clean (0001) surface of ruthenium, bis(cyclopentadienyl)cobalt adsorbed on a full inhibitor layer of bis(dimethylamino)dimethylsilane (bound by SiMe2(NMe2)2 → SiC6H17N2* + ½ H2; 1.9 per nm²), less one molecule per cell,, 1.57 nm² cell
functional: transition-state theory on optB88-vdW//r2SCAN+rVV10
remark: not checked against measurements; with estimated vibrations
Arrhenius activation energy of molecular desorption at 250 °C: 1.10 eV
log10(k_des/s⁻¹) for molecular desorption at 150 °C: 4.7
log10(k_des/s⁻¹) for molecular desorption at 250 °C: 7.2
log10(k_des/s⁻¹) for molecular desorption at 350 °C: 8.9

a-SiO2 slab with 4.1 surface OH per nm², reaction [C8H17O3P]H* + Hf(NMe2)4 → [C8H17O3P]Hf(NMe2)3* + HNMe2 (Hf(NMe2)4 = tetrakis(dimethylamido)hafnium) at a full inhibitor layer of octylphosphonic acid (bound by OctPO3H2 + OH* → PC8H18O3* + H2O; 4.1 per nm²), less one molecule per cell,, 1.45 nm² cell, gas at 10 Pa
functional: transition-state theory on r2SCAN+rVV10
remark: not checked against measurements; a higher saddle may lie on the way; an unconfirmed saddle; one patch of a glass that a learned potential made; the reference layer relaxed to a lower form; the separated products may be too high; the slab has a lower form; with estimated vibrations
log₁₀ of the net reaction rate per surface site (s⁻¹) at 150 °C, side reactions ignored: 2.0
log₁₀ of the net reaction rate per surface site (s⁻¹) at 250 °C, side reactions ignored: 1.0
log₁₀ of the net reaction rate per surface site (s⁻¹) at 350 °C, side reactions ignored: 0.4

Si0.5Ge0.5(100) whose mixed Si-Ge dimers bear OH on Si and H on Ge, on alternating sides of the row, tricarbonyl(trimethylenemethane)ruthenium adsorbed on a full inhibitor layer of (dimethylamino)trimethylsilane (bound by SiMe3(NMe2) + H* → SiC3H9* + C2H7N; 3.3 per nm²), 1.22 nm² cell, gas at 10 Pa
functional: transition-state theory on HSE06-D3(BJ)//r2SCAN+rVV10
remark: not checked against measurements; one random arrangement of the alloy; with estimated vibrations
log₁₀ of the equilibrium fractional surface coverage of the undissociated molecule at 250 °C, reactions excluded: -9.9

bare amorphous HfO2, reaction RuCp2 → Ru(C5H5)* + C5H5* (RuCp2 = bis(cyclopentadienyl)ruthenium), 1.19 nm² cell
functional: ωB97M-V//r2SCAN+rVV10
remark: r2SCAN+rVV10 missed its lab check on barriers; an approximate top, which may be no true saddle; one patch of a glass that a learned potential made
E_TS − E_IS, with the adsorbed state as initial state (IS): 1.83 eV
transition-state energy referenced to the reactants at infinite separation: 0.59 eV

Si(100)-(2×1), with one OH and one H on each dimer, and every OH on the same side of the row, reaction Si-H* + Ru(tmm)(CO)3 → Si-Ru(CO)3(tmm·H)* (Ru(tmm)(CO)3 = tricarbonyl(trimethylenemethane)ruthenium) at a full inhibitor layer of (dimethylamino)trimethylsilane (bound by SiMe3(NMe2) + H* → SiC3H9* + C2H7N; 3.4 per nm²), 1.18 nm² cell, gas at 10 Pa
functional: transition-state theory on rev-vdW-DF2//r2SCAN+rVV10
remark: not checked against measurements; a surface atom is drawn up, over an unknown barrier; an electron may have moved between the precursor and the surface; from a constrained structure, not a true saddle; its electronic state is in doubt; other bonds change too; with estimated vibrations
log10 k_fwd (k_fwd in s⁻¹, adsorbed reactant) at 250 °C: -44.1

a-Al2O3 slab with 7.2 surface OH per nm², reaction MoF6 → MoF5* + F* at a full inhibitor layer of butylphosphonic acid (bound by BuPO3H2 + OH* → PC4H10O3* + H2O; 5.4 per nm²), 1.11 nm² cell
functional: rev-vdW-DF2//r2SCAN+rVV10
remark: not checked against measurements; from a constrained structure, not a true saddle; one patch of a glass that a learned potential made; the reference layer relaxed to a lower form; the slab has a lower form
inhibitor-induced shift in transition-state energy (inhibited minus uninhibited surface, each at its best site): 6.19 eV

hydroxylated rutile SnO2(110), with 4.7 terminal OH and 4.7 bridging OH per nm², reaction Ru(tmm)(CO)3 → Ru(tmm)(CO)2* + CO (Ru(tmm)(CO)3 = tricarbonyl(trimethylenemethane)ruthenium), 1.29 nm² cell
functional: r2SCAN+rVV10
remark: sensitive to the slab's thickness
d_TS(Ru–O) of the bond formed in the reaction: 2.69 Å
d_TS(Ru–C) of the bond cleaved in the reaction: 2.72 Å
lower bound on the saddle-point imaginary frequency: 108 cm-1
ΔZPE‡ relative to the separated reactants: -0.04 eV

clean (111) surface of copper, reaction [C4H9S]* + RuCpEt(CO)2 → Et* + [C4H9S]Ru(C5H5)(CO)2 (RuCpEt(CO)2 = dicarbonyl(cyclopentadienyl)(ethyl)ruthenium) at a full inhibitor layer of butanethiol (bound by BuSH → C4H9S* + ½ H2; 6.1 per nm²), less one molecule per cell,, 1.48 nm² cell, gas at 10 Pa
functional: transition-state theory on optB88-vdW//r2SCAN+rVV10
remark: not checked against measurements; from a constrained structure, not a true saddle; the final products' energy is unknown; with estimated vibrations
log₁₀ of the net reaction rate per surface site (s⁻¹) at 150 °C, side reactions ignored: -47.0
log₁₀ of the net reaction rate per surface site (s⁻¹) at 250 °C, side reactions ignored: -38.3
log₁₀ of the net reaction rate per surface site (s⁻¹) at 350 °C, side reactions ignored: -32.5

a-Ta2O5 at 4.7 OH nm⁻² with surface-bound O-Ru(EtCp)* from the Ru(EtCp)(dmpd) + O-H* ligand-exchange step with Hdmpd elimination, H2 adsorbed, 1.27 nm² cell, gas at 10 Pa
functional: transition-state theory on optB88-vdW//r2SCAN+rVV10
remark: not checked against measurements; a bond of the adsorbed molecule is much longer than in the gas; one patch of a glass that a learned potential made; the precursor's own reaction is doubtful; the slab has a lower form
log₁₀ of the equilibrium fractional surface coverage of the undissociated molecule at 250 °C, reactions excluded: -7.5

clean (110) surface of tungsten, reaction [C6H5O]* + MoCl5 → Cl* + [C6H5O]MoCl4* at a full inhibitor layer of phenol (bound by phenol → C6H5O* + ½ H2; 2.7 per nm²), 1.48 nm² cell
functional: r2SCAN+rVV10
remark: not checked against measurements
transition-state energy referenced to the reactants at infinite separation: -2.22 eV
ΔE, separated reactants → adsorbed products: -3.68 eV

amorphous MoO3 with 4.1 OH per nm² (a model of molybdenum's native oxide), reaction C2H3O2* + H2 → AcOH + H* at a full inhibitor layer of acetic acid (bound by AcOH + OH* → C2H3O2* + H2O; 4.1 per nm²), 1.46 nm² cell, gas at 10 Pa
functional: transition-state theory on ωB97M-V//r2SCAN+rVV10
remark: r2SCAN+rVV10 missed its lab check on layers' densities and losses; an upper limit; from a constrained structure, not a true saddle; one patch of a glass that a learned potential made; the reference surface relaxed to a lower form; with estimated vibrations
activation energy for reaction out of the adsorbed state from the Arrhenius equation at 250 °C: 1.41 eV
log10 k_fwd (k_fwd in s⁻¹, adsorbed reactant) at 250 °C: -2.0
log10 of the reactive sticking coefficient at 250 °C: -14.8

a-Si3N4 with 4.3 NH2/nm² and 4.3 NH/nm², reaction [C8H18O3P]* + Mo(CO)6 → [C8H18O3P]Mo(CO)5* + CO at a full inhibitor layer of octylphosphonic acid (bound by OctPO3H2 + NH2* → PC8H18O3* + NH3; 4.3 per nm²), less one molecule per cell,, 1.16 nm² cell, gas at 10 Pa
functional: transition-state theory on r2SCAN+rVV10
remark: not checked against measurements; its edge-sharing tetrahedra may be unusually reactive; one patch of a glass that a learned potential made; the reference layer relaxed to a lower form; the slab has a lower form; with estimated vibrations
log₁₀ of the net reaction rate per surface site (s⁻¹) at 150 °C, side reactions ignored: -17.8
log₁₀ of the net reaction rate per surface site (s⁻¹) at 250 °C, side reactions ignored: -14.5
log₁₀ of the net reaction rate per surface site (s⁻¹) at 350 °C, side reactions ignored: -12.2

TiN(111), with a full layer of O in the places of the next N, and H on one O in three, carrying the product of O-H* + CoCp(CO)2 → O-Co(CO)2* + CpH, reaction Co(CO)2* + H2 → Co(CO)(H2)* + CO, 0.93 nm² cell, gas at 10 Pa
functional: transition-state theory on r2SCAN+rVV10
remark: not checked against measurements; the precursor's own reaction is doubtful
log10 k_r (reverse reaction, k_r in s⁻¹) at 250 °C: 11.5
E_A (Arrhenius) for volatile product desorption at 250 °C: 0.24 eV
log10 of the prefactor of desorption of the gaseous product in s⁻¹ at 250 °C: 14.3
base-10 logarithm of the product desorption rate constant in s⁻¹ at 250 °C: 12.1
log10 of the reactive sticking coefficient at 250 °C: -15.2

amorphous TiO2 with 4.1 OH per nm², carrying the product of O-H* + Ru(chd)(CO)3 → O-Ru(CO)3(chd·H)*, H2 adsorbed, 1.46 nm² cell, gas at 10 Pa
functional: transition-state theory on r2SCAN+rVV10
remark: not checked against measurements; one patch of a glass that a learned potential made
log₁₀ of the equilibrium fractional surface coverage of the undissociated molecule at 250 °C, reactions excluded: -8.3

bare W-terminated (0001) surface of WC, reaction Ru(tmm)(CO)3 → Ru(tmm)(CO)2* + CO* (Ru(tmm)(CO)3 = tricarbonyl(trimethylenemethane)ruthenium) at a full inhibitor layer of aniline (bound by aniline → C6H6N* + ½ H2; 3.4 per nm²), less one molecule per cell,, 0.88 nm² cell
functional: rev-vdW-DF2//r2SCAN+rVV10
remark: not checked against measurements; the layer has a lower form
ΔE, separated reactants → adsorbed products: -1.80 eV

clean (0001) surface of cobalt, reaction C5H7O2* + H2O → Hacac + OH* at a full inhibitor layer of acetylacetone (enol) (bound by Hacac → C5H7O2* + ½ H2; 2.7 per nm²), 1.47 nm² cell, gas at 10 Pa
functional: transition-state theory on r2SCAN+rVV10
remark: this method missed its lab check on layers' densities and losses; a higher saddle may lie on the way
activation energy for reaction out of the adsorbed state from the Arrhenius equation at 250 °C: 0.72 eV
log10(A / s⁻¹) for the reaction from the adsorbed state at 250 °C: 10.8
log10 k_fwd (k_fwd in s⁻¹, adsorbed reactant) at 250 °C: 3.8
log10 k_r (reverse reaction, k_r in s⁻¹) at 250 °C: 12.1
log10 of the reactive sticking coefficient at 250 °C: -7.7

amorphous WO3 with 4.1 × 10¹⁴ OH/cm² (model of W native oxide), reaction C4H10O3P* + H* → BuPO3H2 at a full inhibitor layer of butylphosphonic acid (bound by BuPO3H2 + OH* → PC4H10O3* + H2O; 1.4 per nm²), 1.46 nm² cell
functional: r2SCAN+rVV10
remark: one patch of a glass that a learned potential made; the reference surface relaxed to a lower form
transition-state Bader charge of the reacting W atom: 3.18 e
transition-state Bader charge of the reacting H atom: 0.67 e

bare C54-TiSi2(001), tricarbonyl(trimethylenemethane)ruthenium adsorbed on a full inhibitor layer of bis(dimethylamino)dimethylsilane (bound by SiMe2(NMe2)2 → SiC4H12N* + C2H6N*; 1.3 per nm²), less one molecule per cell,, 1.57 nm² cell
functional: r2SCAN+rVV10
remark: the adsorbed molecule has taken so much charge that it has all but reacted; the slab has a lower form
Δz of the precursor's Ru from the undisturbed layer's top heavy atom, positive above it: -0.9 Å
net Bader charge of the adsorbed molecule: -3.66 e

clean (111) surface of rhodium, reaction MoO2Cl2 → MoO2Cl* + Cl* at a full inhibitor layer of aniline (bound by aniline → C6H6N* + ½ H2; 3.0 per nm²), less one molecule per cell,, 0.99 nm² cell
functional: r2SCAN+rVV10
remark: r2SCAN+rVV10's magnetism here may be an artefact
transition-state Bader charge of the reacting Rh atom: 0.09 e
transition-state Bader charge of the reacting Mo atom: 2.18 e
transition-state Bader charge of the reacting Cl atom: -0.51 e

hydroxylated wurtzite ZnO(0001), with 5.6 bridging OH per nm², reaction O-H* + Hf(NMe2)4 → O-Hf(NMe2)3* + HNMe2 (Hf(NMe2)4 = tetrakis(dimethylamido)hafnium) at a full inhibitor layer of aniline (bound by aniline + OH* → C6H6N* + H2O; 4.9 per nm²), less one molecule per cell,, 1.44 nm² cell, gas at 10 Pa
functional: transition-state theory on r2SCAN+rVV10
remark: not checked against measurements; from a constrained structure, not a true saddle; its electronic state is in doubt; the polar slab has an unscreened field; with estimated vibrations
log10(A / s⁻¹) for the reaction from the adsorbed state at 250 °C: 7.7
log10 k_fwd (k_fwd in s⁻¹, adsorbed reactant) at 250 °C: -28.0

bare Mo(110), MoCl5 adsorbed on a full inhibitor layer of 1-hexene (bound by BuCHCH2 → BuCHCH2*; 3.3 per nm²), less one molecule per cell,, 1.54 nm² cell, gas at 10 Pa
functional: transition-state theory on rev-vdW-DF2//r2SCAN+rVV10
remark: not checked against measurements; the inhibitors move aside, over an unknown barrier; with estimated vibrations
log₁₀ of the equilibrium fractional surface coverage of the undissociated molecule at 400 °C, reactions excluded: 0.0

hydroxylated ZrO2(-111) in the monoclinic phase, with 4.5 bridging OH/nm², reaction [C4H10O3P]H* + Hf(NMe2)4 → [C4H10O3P]Hf(NMe2)3* + HNMe2 (Hf(NMe2)4 = tetrakis(dimethylamido)hafnium) at a full inhibitor layer of butylphosphonic acid (bound by BuPO3H2 + OH* → PC4H10O3* + H2O; 4.5 per nm²), less one molecule per cell,, 1.33 nm² cell, gas at 10 Pa
functional: transition-state theory on optB88-vdW//r2SCAN+rVV10
remark: not checked against measurements; a chelated product may be lower; the reference layer relaxed to a lower form; the top may be a constrained point on the way into the layer; with estimated vibrations
log₁₀ of the net reaction rate per surface site (s⁻¹) at 150 °C, side reactions ignored: 4.1
log₁₀ of the net reaction rate per surface site (s⁻¹) at 250 °C, side reactions ignored: 4.0
log₁₀ of the net reaction rate per surface site (s⁻¹) at 350 °C, side reactions ignored: 3.4